Zr5C3N2 (R-3m, no. 166)
functional: r2SCAN, Reuss's bound at 300 K
r2SCAN-calculated K_Reuss at room temperature: 234.9 GPa

Sc6Ni2Ge(111) (Immm, no. 71), without spin polarization
functional: r²SCAN
work function φ: 3.52 eV

Rb2GeSe3(11-1) (C2/m, no. 12)
functional: the study of adsorption in HSE06 (starting from r2SCAN+rVV10's structures)
hydrogen adsorption energy calculated with the HSE06 hybrid functional: 1.03 eV

BaAuGa2Ge(103) (I4mm, no. 107)
functional: r²SCAN
r2SCAN energy change on adsorption of H2O without dissociation: -0.73 eV

RbNdW2O8 (C2/c)
functional: r²SCAN
remark: 4f moments left out
net magnetization: 0.00 Bohr magnetons per atom

Ag2GeS3 (P212121, no. 19)
functional: r2SCAN+rVV10
density: 5.01 g/cc
ΔE vs. competing phases: 40 meV atom⁻¹
E_coh per atom: 3.51 eV/atom
measured: Ag2GeS3 (orthorhombic, Cmc21): density = 4.828 g/cm³ (calculated from lattice parameters, X-ray)

TlZrTe2 (P-3m1)
functional: r2SCAN+rVV10
shear modulus of elasticity: 23 GPa
tensile modulus: 58 GPa

Cu2InBS4 (I-4, no. 82)
functional: an optimally tuned hybrid (PBE-based)
SR exact-exchange weight from optimal tuning: 24.5 %
mean-square spread of the Wannier orbital chosen for optimal tuning: 4.33 Å²

CsHgBrCl2 (P4/mmm, no. 123)
functional: r2SCAN+rVV10
shear modulus of elasticity: 13 GPa
tensile modulus: 35 GPa

iridium(VI) oxide (R-3c, no. 167), N_i
functional: r²SCAN
remark: with the framework broken
E_bind (single N interstitial): -0.55 eV

YNiHg (Cmcm, no. 63)
functional: r²SCAN
density: 9.56 g/cc
ΔE vs. competing phases: -8 meV atom⁻¹
E_coh per atom: 3.55 eV/atom
D(E_F): 0.59 per eV per atom

GeSiTe3 (P-31m, no. 162)
functional: r²SCAN
theoretical electronic band gap: 0.00 eV